rev-vdW-DF2 gives Ni7CoSi4 [P-3m1, No. 164] (under 5 GPa) a calculated band-gap energy of 0.0 eV.
PBE gives a nanosheet of tin(II) iodide (SnI2) an ionization potential of 5.9 eV.